{"formula": "51R-SiC", "sg": "R3m", "case": "+3.6% uniaxial strain along [0001]", "xc": "Tersoff (force field)", "energy relative to the unstrained cell [meV/atom]": 21.55, "uniaxial stress, positive in tension [GPa]": 18.59}
{"formula": "MgHg₅Te₆", "sg": "P3m1, no. 156", "case": "+1% uniaxial strain along [11-20]", "xc": "r²SCAN", "energy relative to the unstrained cell [meV/atom]": 0.337, "uniaxial stress, positive in tension [GPa]": 0.335}
{"formula": "FeNi3S4", "sg": "P-43m", "case": "+3% biaxial strain in the (001) plane, other dimensions held", "xc": "MACE-MPA-0 (machine-learned potential)", "energy relative to the unstrained cell [meV/atom]": 11.66, "mean in-plane stress, positive in tension [GPa]": 3.386}
{"formula": "In6GaN7", "sg": "R3", "case": "+2.4% uniaxial strain along [1-100], other dimensions held", "xc": "r²SCAN", "energy relative to the unstrained cell [meV/atom]": 6.120, "uniaxial stress, positive in tension [GPa]": 5.644}
{"formula": "Mg₂ZrTiO₆", "sg": "R3, no. 146", "case": "-2.4% biaxial strain in the (11-20) plane", "xc": "GGA-PBEsol", "energy relative to the unstrained cell [meV/atom]": 12.26, "mean in-plane stress, positive in tension [GPa]": -7.543}
{"formula": "NbAu5", "sg": "Cmmm", "case": "+2% biaxial strain in the (001) plane, other dimensions held", "xc": "PET-OMat-S (machine-learned potential)", "energy relative to the unstrained cell [meV/atom]": 12.07, "mean in-plane stress, positive in tension [GPa]": 5.077}
{"formula": "Ga₄BPAs₄", "sg": "Imm2, no. 44", "case": "+2% biaxial strain in the (100) plane, other dimensions held", "xc": "r²SCAN", "energy relative to the unstrained cell [meV/atom]": 10.32, "mean in-plane stress, positive in tension [GPa]": 3.901}
{"formula": "wurtzite indium(III) arsenide", "sg": "P6₃mc, no. 186", "case": "+1.6% biaxial strain in the (10-10) plane, other dimensions held", "xc": "HSE", "remark": "doubtful: the k-mesh, or the interpolation on it, may be too coarse", "energy relative to the unstrained cell [meV/atom]": 7.152, "mean in-plane stress, positive in tension [GPa]": 2.508}
{"formula": "C₄H₆N₄O₃Se₂", "sg": "P-1, no. 2", "case": "-0.8% biaxial strain in the (100) plane", "xc": "rVV10", "energy relative to the unstrained cell [meV/atom]": 0.121, "mean in-plane stress, positive in tension [GPa]": -0.181}
{"formula": "potassium trisulfide", "sg": "Cmc2₁, no. 36", "case": "+0.8% uniaxial strain along [100]", "xc": "SevenNet-0+D3(BJ) (machine-learned potential)", "energy relative to the unstrained cell [meV/atom]": 0.084, "uniaxial stress, positive in tension [GPa]": 0.129}
{"formula": "GeSi₅", "sg": "P-3m1, no. 164", "case": "-2% uniaxial strain along [0001]", "xc": "GGA-PBEsol", "energy relative to the unstrained cell [meV/atom]": 4.477, "uniaxial stress, positive in tension [GPa]": -3.476}
{"formula": "Ag₇Cu", "sg": "R-3m, no. 166", "case": "-3% biaxial strain in the (0001) plane", "xc": "GFN1-xTB (tight binding)", "energy relative to the unstrained cell [meV/atom]": 14.70, "mean in-plane stress, positive in tension [GPa]": -4.570}
{"formula": "In₃PAsSb", "sg": "Pm, no. 6", "case": "-2.4% uniaxial strain along [100]", "xc": "GGA-PBEsol", "energy relative to the unstrained cell [meV/atom]": 3.557, "uniaxial stress, positive in tension [GPa]": -1.522}
{"formula": "PbTiAs₂O₈", "sg": "C2/m, no. 12", "case": "+3% biaxial strain in the (010) plane", "xc": "r²SCAN", "energy relative to the unstrained cell [meV/atom]": 6.709, "mean in-plane stress, positive in tension [GPa]": 2.778}
{"formula": "Cr₂TiW₂N₅", "sg": "P3m1, no. 156", "case": "+1% biaxial strain in the (0001) plane", "xc": "PET-OMat-S (machine-learned potential)", "energy relative to the unstrained cell [meV/atom]": 3.412, "mean in-plane stress, positive in tension [GPa]": 5.642}
{"formula": "Hf₅N₄", "sg": "I4/m, no. 87", "case": "-1.2% biaxial strain in the (110) plane", "xc": "r²SCAN", "energy relative to the unstrained cell [meV/atom]": 5.957, "mean in-plane stress, positive in tension [GPa]": -6.041}
{"formula": "Rb₂GeClBr₅", "sg": "I4mm, no. 107", "case": "+2.4% biaxial strain in the (001) plane", "xc": "r²SCAN", "energy relative to the unstrained cell [meV/atom]": 1.867, "mean in-plane stress, positive in tension [GPa]": 0.393}
{"formula": "β-niobium subcarbide", "case": "+1.12% shear strain between [11-20] and [1-100]", "xc": "PET-OMat-S (machine-learned potential)", "energy relative to the unstrained cell [meV/atom]": 0.387, "shear stress [GPa]": 0.881}
{"formula": "NpSn₃", "sg": "P4/mmm, no. 123", "case": "+1.5% biaxial strain in the (100) plane, other dimensions held", "xc": "MACE-MPA-0 (machine-learned potential)", "energy relative to the unstrained cell [meV/atom]": 5.922, "mean in-plane stress, positive in tension [GPa]": 2.390}
{"formula": "SC16 gallium(III) arsenide", "case": "-4.5% uniaxial strain along [111], other dimensions held", "xc": "r²SCAN", "energy relative to the unstrained cell [meV/atom]": 19.41, "uniaxial stress, positive in tension [GPa]": -6.844}
{"formula": "C₈H₅ClN₄", "sg": "P-1, no. 2", "case": "-0.5% biaxial strain in the (001) plane", "xc": "CHGNet 0.3.0+D3(BJ) (machine-learned potential)", "energy relative to the unstrained cell [meV/atom]": 0.625, "mean in-plane stress, positive in tension [GPa]": 0.290}
{"formula": "TiAl3-type VPt₃", "case": "+1.2% biaxial strain in the (001) plane", "xc": "r²SCAN", "remark": "doubtful", "energy relative to the unstrained cell [meV/atom]": 4.895, "mean in-plane stress, positive in tension [GPa]": 4.227}
{"formula": "Rh₅Ge", "sg": "C2/m, no. 12", "case": "+3% biaxial strain in the (001) plane", "xc": "MACE-MPA-0 (machine-learned potential)", "energy relative to the unstrained cell [meV/atom]": 30.00, "mean in-plane stress, positive in tension [GPa]": 10.38}
{"formula": "Sc3Pt2Ga", "sg": "Immm", "case": "+0.5% biaxial strain in the (010) plane", "xc": "SevenNet-0 (machine-learned potential)", "energy relative to the unstrained cell [meV/atom]": 0.338, "mean in-plane stress, positive in tension [GPa]": 0.549}